Simulation summary

According to r²SCAN+rVV10, the band of the O-C stretch of CH3 bonded to O (2 modes per cell) at the reacting site after the step O-H* + Si(nPr)(OMe)3 → O-Si(nPr)(OMe)2* + MeOH on α-cristobalite SiO2(101) with 4.9 single silanols per nm² (1.6 nm² cell) (remark: the product may have lower forms) has a d_avg of the bonds involved in the stretching mode of 1.433 Å, a Cartesian IFC between the bonded atoms in the bond direction of 20.0 eV/Å² and a proportion of the band due to the named motion of 68 %. At the PBEsol level, the band of the Si-O stretch of O bonded to Hf and Si (mixed with the antisymmetric Hf-O stretch of O bonded to Hf and Si; the lower in wavenumber of 2 such; one mode per cell) at the reacting site after the step O-H* + O-HfCl3* → (O)2HfCl2* + HCl (earlier: HfCl4 binds at O-H and loses Cl as HCl) on Si(100)-(2×1) with coadsorbed OH and H (one pair per dimer, all OH along one edge of the dimer row) (1.2 nm² supercell) (remark: the product may have lower forms) shows a d_avg of the bonds involved in the stretching mode of 1.681 Å. According to PBEsol, the band of the symmetric Mo-C stretch of CH2 bonded to three Mo (mixed with the rock of CH2 bonded to three Mo; 2 modes per cell) at the reacting site after the step Me* → CH2* + H* (earlier: Me is adsorbed alone) on clean Mo(110) (1.1 nm² supercell) (remark: the product may have lower forms) has a d_avg of the bonds involved in the stretching mode of 2.197 Å. According to r²SCAN+rVV10, the band of the Ir-C stretch of CH2 bonded to C and Ir (mixed with the skeletal bend at CH2 bonded to two C; one mode per cell) at the reacting site after the step Ru(EtCp)2 → C14H17Ru* + H* (Ru(EtCp)2 dissociates at a C-H bond of an ethyl's CH3) on clean Ir(111) (1.0 nm² supercell) (remark: the product may have lower forms) has a d_avg of the bonds involved in the stretching mode of 2.129 Å, a Cartesian IFC between the bonded atoms in the bond direction of 6.7 eV/Å² and a proportion of the band due to the named motion of 37 %. According to PBEsol, the band of the antisymmetric C-H stretch of CH3 bonded to C (4 modes per cell) at the reacting site before the step O-H* + O-SiH2(NEt2)* → (O)2SiH2* + HNEt2 (earlier: SiH2(NEt2)2 binds at O-H and loses NEt2 as HNEt2) on amorphous InGaZnO₄ with 6.9 OH/nm² (1.2 nm² supercell) (remark: one small patch, and a learned potential made the glass) has a d_avg of the bonds involved in the stretching mode of 1.103 Å. At the rev-vdW-DF2 level, the band of the antisymmetric N-H stretch of NH2 bonded to two Hf (one mode per cell) at the reacting site before the step N-H* + SiMe3(NMe2) → N-SiMe3* + HNMe2 on aminated monoclinic HfO₂(001) with 3.8 bridging NH₂ and 3.8 bridging OH per nm² (1.1 nm² supercell) shows a d_avg of the bonds involved in the stretching mode of 1.023 Å. At the rev-vdW-DF2 level, the band of the antisymmetric Ti-O stretch of O bonded to three Ru and Ti (mixed with the Ru-O stretch of O bonded to three Ru and Ti; symmetric Ti-N stretch of N bonded to two C and Ti; one mode per cell) at the reacting site after the step Ti(NMe2)4 → Ti(NMe2)3* + NMe2* on O/Ru(0001) at θ = 1/4 ML, hcp hollow sites, (2×2) (1.0 nm² supercell) (remark: the product may have lower forms) shows a d_avg of the bonds involved in the stretching mode of 1.974 Å. At the PBEsol level, the band of the Hf-Cl stretch of Cl bonded to Hf (the lower in wavenumber of 2 such; one mode per cell) at the reacting site after the step N-H* + HfCl4 → N-HfCl3* + HCl on (101̄0) surface of β-Si₃N₄ bearing 4.5 NH₂ and 4.5 NH per square nanometer (1.3 nm² supercell) (remark: the product may have lower forms) shows a d_avg of the bonds involved in the stretching mode of 2.433 Å. At the rev-vdW-DF2 level, the band of the O-H stretch of weakly hydrogen-bonded OH bonded to two Al (one mode per cell) at the reacting site after the step O-MoCl4* + H2O → O-MoCl3(OH)* + HCl (earlier: MoCl5 binds at O-H and loses Cl as HCl) on hydroxylated (0001) surface of α-Al₂O₃ at a bridging OH coverage of 15.3 nm⁻² (1.4 nm² supercell) (remark: the product may have lower forms) shows a d_avg of the bonds involved in the stretching mode of 0.971 Å.